SOGGA11-X gives GaAl2BP4 (space group Pmm2) a calculated smallest direct gap of 3.554 eV.